Calculated properties

M-phase (P21/c) ZrO$_2$ (-111) film with 6 layers of metal ions and vacuum on both sides, adsorbate 2 H$_2$O on each face, 1 Sr on Zr site(s) and 1 O vacancy per 44 Å² surface cell, dopants in the second cation layer from a face; r2SCAN+rVV10 (remark: this method missed its lab check); Sr dopant segregation energy from the center of the film (negative favors segregation) -0.211 eV per Sr